When LaPd₂Sb₂ [P4/nmm] (r2SCAN-relaxed structure) is calculated with r²SCAN + Boltzmann transport with a constant mean free path (remark: this method missed its lab check), the ordinary RH at 295 K (H ∥ a, low-field limit, negative if electron-like) is 4.38 ×10⁻¹⁰ m³/C, the low-field ordinary Hall coeff. (295 K, B ∥ c, n-type negative) is -0.877 ×10⁻¹⁰ m³/C and the 295 K ordinary Hall coeff. (low field, avg. over directions, − for electrons, + for holes) is 2.63 ×10⁻¹⁰ m³/C.
When the vapor-phase elimination of atomic O from IrO₂F to give IrOF is calculated with ωB97M-V//ωB97X-D3(BJ) (remark: not checked against measurements), the bond cleavage energy at 0 K is 4.04 eV.
We ran r2SCAN meta-GGA on Cr_Cu at the ESF on the (111) plane in Cu [Fm-3m] and found that its magnetic moment of Cr at the site nearest the fault plane is 3.40 μB and its μ(Cr) far from the fault is 3.39 μB.
When an O atom (bonded to 2 In, 1 Ga and 1 Zn; 3.05 Å from the defect) at interstitial H (charge -1; as H on metal; nearest metals Zn at 1.6 Å, In at 1.9 Å, Zn at 2.9 Å, In at 3.1 Å and Ga at 3.2 Å) in amorphous InGaZnO4 (cooled at 270 K/ps) is calculated with r2SCAN meta-GGA (remark: not checked against measurements; a learned potential made the glass; usually not the lowest form at this charge; without the cell's charged background, about 0.2 eV higher per unit of positive charge; with the core hole its sign may differ), the initial-state O 1s core-level binding energy shift relative to the O average in the defect-free film is 0.15 eV and the initial-state chemical shift of the O 1s XPS binding energy from the same atom's defect-free value is -0.19 eV.
We ran harmonic transition-state theory on rev-vdW-DF2 on the reaction CCHCHCHCCHO* → CCHCHCHC* + HCO* on Ir(211) (remark: this method missed its lab check on barriers) and found that its base-10 logarithm of the forward reaction rate constant in s⁻¹ at 200 °C is 6.0, its base-10 logarithm of the forward reaction rate constant in s⁻¹ at 300 °C is 7.3, its base-10 logarithm of the forward reaction rate constant in s⁻¹ at 400 °C is 8.3 and its log10 of the site-normalized backward rate constant in s⁻¹ at unit coverages, 300 °C is 0.8.
When Pca2₁ HfO₂ ((001) layer strained biaxially by 0%, no domain walls, long axis as 1 and polarization direction as 3, fluorite taken as the nonpolar reference) is calculated with DFT-LDA (remark: not checked against measurements), the elastic constant C44 is 97 GPa, the elastic constant C55 is 103 GPa and the elastic constant C66 is 145 GPa.
We ran DFT (PBEsol) on the band of the bend of OH bonded to Ge (the lower in wavenumber of 2 such; one mode per cell) at the reacting site after the step O-H* + HfCl4 → O-HfCl3* + HCl on OH/H-terminated Ge(100)-(2×1) (one of each per dimer, all OH on the same side of the dimer row) (1.3 nm² supercell) (remark: the product may have lower forms) and found that its harmonic frequency is 880 cm⁻¹.
When single Pt atom on free-standing graphene with a six-atom vacancy (one ring removed) whose 6 edge atoms are each terminated by one F is calculated with RPBE on r²SCAN+rVV10 geometries (remark: the same calculation in r2SCAN+rVV10 missed its lab check; a lower state that displaces an atom of the sheet isn't counted), the binding strength at the deepest site, measured from the isolated atom (positive if bound) is 1.51 eV and the energy at the global minimum site vs. adatom on the pristine sheet is -0.42 eV.
We ran LAK on r²SCAN geometries on interstitial H (charge 0; as unbonded H; nearest metals Ga at 2.4 Å, Ga at 2.7 Å, Ga at 2.8 Å, Ga at 2.9 Å and Ga at 3.0 Å) in a-Ga₂O₃ (remark: not checked against measurements; a learned potential made the glass; this form is never the stable one in HSE06) and found that its standard deviation of the full EPR spectrum due to In, Ga and H hyperfine splittings is 24.3 mT, its residual In, Ga and H hyperfine-induced ESR width without the dominant nucleus (SD of the full spectrum about its centre) is 2.8 mT and its normalized participation ratio of the spin density (~180-atom cell) is 0.015.
When a Cp adlayer on silicon-terminated CoSi₂(111) (1.12 nm² surface supercell) is calculated with optB88-vdW//rev-vdW-DF2 (remark: not checked against measurements), the average formation energy per adsorbate with respect to CH₄ and H₂ gases, 0.9 adsorbates/nm² is 5.47 eV, the average formation energy per adsorbate with respect to CH₄ and H₂ gases, 1.8 adsorbates/nm² is 5.53 eV and the average formation energy per adsorbate with respect to CH₄ and H₂ gases, 2.7 adsorbates/nm² is 5.57 eV.
When the reaction NH₂OH + Si(OH)₃(OAl(OH)₂(H₂O)) → Al(OH)₂(ONH₂)(H₂O) + Si(OH)₄ in aqueous solution (undissociated solutes at 1 mol L⁻¹ in pure water, no explicit solvent molecules) is calculated with LC-ωPBE-D3(BJ)/SMD//B3LYP-D4 (remark: checked against only a few measurements), the ΔrG(25 °C) is -9.6 kJ/mol.
When the etch reaction GaF3(s) + 2 pyridine(g) → GaF3(py)2(g) (py = pyridine) of bulk crystalline GaF₃ [R-3c] is calculated with HSE06-D3(BJ)//r²SCAN+rVV10 (remark: only r2SCAN+rVV10 has a lab check's verdict), the overall reaction energy per removed atom is -0.05 eV.
We ran RPBE on rescaled PBEsol geometries on a free-standing 0.73 nm diameter [100] nanowire of Co [Fm-3m] (14 atoms per repeat) and found that its max. site magnetic moment is 1.98 μB, its minimum local magnetic moment (negative if antiparallel to the largest) is 1.68 μB and its sum of local magnetic moments per 14-atom cell is 25.41 μB.
We ran r²SCAN+rVV10 on one Xe atom in FSG dielectric (SiOF) with [F] = 7 at.% (Si₃₆F₈O₆₈) (at the bottleneck of one cell, in a ring of 10 Si and 10 O atoms, centered 1.17 Å from the nearest atom of the unperturbed glass, shortest contact Xe–F 2.80 Å) (remark: the glass is a bond-switching model) and found that its length of the diffusive jump over the energy barrier is 5.4 Å, its Δr_max of the glass atoms (initial to final state of the jump) is 0.4 Å, its Em of that single hop from its higher-energy site (coarser settings) is 1.57 eV and its single-hop migration barrier from the deeper site (coarser settings) is 1.79 eV.
When an O atom (bonded to 1 In and 3 Zn; 3.52 Å from the defect) at an O vacancy holding two H (charge +2; as one H on metal and a hydroxyl; the missing O was bonded to 3 In and 1 Zn; nearest metals Zn at 1.8 Å, In at 2.1 Å, In at 2.4 Å, In at 2.4 Å and Ga at 3.8 Å) in amorphous multicomponent oxide with In, Ga and Zn cations in a mole ratio of 2:1:1 is calculated with LAK on r²SCAN geometries (remark: such values missed their lab check; a learned potential made the glass), the ¹⁷O C_Q is 3.52 MHz.
We ran rev-vdW-DF2 on the reaction AlH2(acac)* → AlH(acac)* + H* on Ru(0001) (acac: acetylacetonate) and found that its transition-state Al–H bond length for the bond being broken is 2.29 Å, its TS imaginary mode frequency with a frozen slab (absolute value) is 383 cm⁻¹, its net adsorbate charge at the transition state from Bader analysis is 0.57 e and its ΔE_ZPE‡ for the forward reaction is -0.06 eV.
When the reaction Al(N(CH3)2)(acac)* → Al(N(CH3)2)* + acac* on Al-terminated θ-CuAl2(001) (acac: acetylacetonate) is calculated with harmonic transition-state theory on rev-vdW-DF2 (remark: this method missed its lab check on barriers; the surface itself rearranges; DFT didn't follow the whole path), the log10 of the site-normalized backward rate constant in s⁻¹ at unit coverages, 300 °C is 7.1.
When a single CH₄ molecule on freestanding monolayer h-BN with a pore formed by removing one N atom and its three neighbors and replacing the 6 edge atoms with O (at the physisorption minimum) is calculated with r²SCAN+rVV10, the total magnetic moment is 0.00 μB.
When F on O's site in amorphous In-Ga-Zn oxide (In:Ga:Zn = 4:2:3) (charge -1, as a fluoride ion, with two electrons trapped near it, with F bonded to Ga at 1.86 Å, Zn at 2.11 Å, In at 2.63 Å) is calculated with r2SCAN meta-GGA (remark: a learned potential made the glass; in a larger cell the conduction band may take its electrons), the largest harmonic vibrational wavenumber with only the defect atoms free to move is 465 cm⁻¹ and the net Bader charge of that fluorine atom is -0.80 e.
When SnO₂ (tetragonal, P42/mnm) with 6.25% W occupancy of the Sn site (1.7×10²¹ cm⁻³) (periodic charge-neutral doping, pristine r2SCAN lattice constants, SOC not included) is calculated with r2SCAN meta-GGA (remark: not checked against measurements; dopant states pin the Fermi level, so the carrier count is an estimate), the theoretical mean energy of the majority-spin W d level in the gap (above the valence band edge) is 1.81 eV, the theoretical bottom of the majority-spin W d level in the gap (above the valence band edge) is 1.67 eV, the theoretical top of the majority-spin W d level in the gap (above the valence band edge) is 1.88 eV, the filling of the majority-spin W d level in the gap is 100 % and the share on W of the majority-spin W d level in the gap is 72 %.
When the dissociation step H₂(a) → 2 H(a) over Mo(110) with an adlayer of 12.5 CO per nm² (1.12 nm² surface supercell) is calculated with r²SCAN+rVV10//rev-vdW-DF2 (remark: the same calculation in rev-vdW-DF2 missed its lab check on clean surfaces' barriers), the energy barrier for the surface reaction from the adsorbed initial state is 0.61 eV, the reverse reaction barrier with respect to separately adsorbed products is 1.06 eV and the ETS relative to the gas-phase reactant is 0.58 eV.
When the gas-phase reaction AlEt2 → AlEt + Et is calculated with PBE0-D3(BJ), the Al-L bond length in the reactant (L = leaving ligand, bound through C) is 1.980 Å, the overall Wiberg-Mayer bond order between the leaving ligand and the rest of the complex is 0.86, the k_rel (relaxed force constant) of the bond undergoing dissociation is 195 N/m, the Bader charge of the leaving ligand in the reactant is -0.74 e and the unrelaxed electronic dissociation energy is 222 kJ/mol.
When gas-phase dissociative attachment (e + CoCl₂(PH₃) → PH₃ + CoCl₂⁻) is calculated with ωB97M-V//ωB97X-D3(BJ) (remark: not checked against measurements), the thermodynamic energy threshold E_thr at 0 K is -1.90 eV.
When the gas-phase oxidative addition Ru(CH3)Cp(CO) + NH3 → RuH(CH3)(NH2)Cp(CO) is calculated with ωB97X-D3(BJ) (remark: a species has a lower, rearranged form), the charge on the ruthenium centre in the product by Hirshfeld partitioning is 0.41 e.
We ran RPBE//r²SCAN+rVV10 on the etch step (*O)SiF3 + NH3(g) → *OH + SiF3(NH2)(g) (NH3 breaking the last Si-O back bond; once the site has reacted with 2 HF) on α-cristobalite SiO₂(101) at a single-silanol coverage of 4.9 groups/nm² (1.63 nm² supercell) (remark: r2SCAN+rVV10 missed its lab check on barriers; a higher saddle may lie on the way; a lower path may exist) and found that its activation energy Ea with respect to the adsorbed reactant state is 1.29 eV, its ΔE‡ measured from the separated reactants is 0.99 eV, its Ea,rev (from adsorbed products) is 0.79 eV and its max(E_later − E_earlier) over all pairs of states on the reaction pathway, desorption included is 1.29 eV.
When gaseous RhI3 (N₂ bath gas at 100 Pa, reactant at 10 Pa) is calculated with unimolecular rate theory on ωB97M-V//PBE0-D3(BJ) (remark: this method missed its lab check on main-group rates; the fastest channel needs a change of spin, so may be far slower; unsure, as CCSD(T) disagrees; a ground state's spin is unsure), the upper bound on the total one-step unimolecular decomposition rate constant, as log10(k/s⁻¹), at 100 °C is -7.4, the upper bound on the total one-step unimolecular decomposition rate constant, as log10(k/s⁻¹), at 200 °C is -3.6, the upper bound on the total one-step unimolecular decomposition rate constant, as log10(k/s⁻¹), at 300 °C is -1.2, the upper bound on the total one-step unimolecular decomposition rate constant, as log10(k/s⁻¹), at 400 °C is 0.4 and the temperature giving an upper bound of 0.01 s⁻¹ on the total first-order rate constant for one-step unimolecular decomposition is 260 °C.
We ran ωB97M-V//ωB97X-D3(BJ) on the gas-phase dissociative ionization e⁻ + BH3(thf) → BH3 + THF⁺ + 2 e⁻ (thf: tetrahydrofuran) (remark: not checked against measurements) and found that its thermodynamic energy threshold E_thr at 0 K is 10.09 eV.
When the reaction H* + H* → H2(g) (recombinative desorption) at an adatom and the nearest rest atom (N-H and Al-H) on H-covered AlN(0001)-2×2 with N adatoms (1.00 nm² surface cell) is calculated with r²SCAN+rVV10, the zero-point correction to the activation barrier is -0.13 eV and the zero-point correction to the reaction energy (to the separated products) is -0.20 eV.
We ran DD-r²SCAN on Ni on Si's site in 4H-SiC [P63mc] (on the hexagonal site of Si, net spin 2 μB at charge 0 and 3 μB at charge -1) and found that its offset ΔQ of the potential energy curve minima for charge states 0 and -1 is 0.64 amu^½ Å and its largest shift in atomic position between the relaxed 0 and -1 charge states is 0.04 Å.
When the gas-phase dissociative ionization e⁻ + AsMe2(SMe) → AsMe2⁺ + SMe + 2 e⁻ is calculated with r²SCAN-D4//ωB97X-D3(BJ) (remark: not checked against measurements), the thermodynamic energy threshold E_thr at 0 K is 10.47 eV.
We ran ωB97M-V//ωB97X-D3(BJ) on the gas-phase dissociation In(CH2SiMe3)Cl2⁺ → InCl2⁺ + CH2SiMe3 (remark: not checked against measurements) and found that its ΔE of dissociation at 0 K is 1.73 eV.
When Al (fcc) Σ=3 symmetric tilt GB, GB plane (111), rotation axis [1-10] is calculated with RPBE (remark: not checked against measurements), the work of separation, W_sep is 1.47 J m⁻².